Simulation summary

## tetragonal AgBiOSe (space group P4/nmm)
r²SCAN+D3(BJ) results
formation energy: -0.7 eV per atom

## hexagonal Ni5Pt (space group P-6m2)
PBEsol results
volume: 11 Å³ per atom

## rhombohedral C2GaO6Rb (space group R-3), in the RbAlC2O6 lattice
r2SCAN results
remark: without LO-TO splitting
highest zone-center phonon frequency: 1438 cm⁻¹

## Be2Hg4TeSe5 (space group Cm), -4.5% biaxial strain in the (001) plane, other dimensions held
PBE0 results
calculated band gap: 1.8 eV

## rhombohedral CuLuO2 (space group R-3m)
PBEsol results
elastic constant C33: 320.9 GPa
elastic constant C44: 14.66 GPa
Poisson's ratio (Hill average): 0.371

## orthorhombic AlGa4In2P7 (space group Imm2), ε_[100] = -2%, uniaxial
r2SCAN results
lattice constant a: 3.861 Å
lattice constant b: 3.944 Å
lattice constant c: 39.61 Å
density: 4.142 g/cm³
mean distance to the nearest neighbour: 2.395 Å
shortest distance from Ga to its first shell of neighbours: 2.357 Å

## V4C2AsSe (space group P-6m2), on the lattice of Ti4C2AsSe
PBEsol+SOC results
density of states within about 0.2 eV of the Fermi level: 0.855 states/eV per atom

## rhombohedral In2Lu2S (space group R-3m)
PBEsol results
lowest optical phonon at the zone centre (negative if imaginary): 47.49 cm⁻¹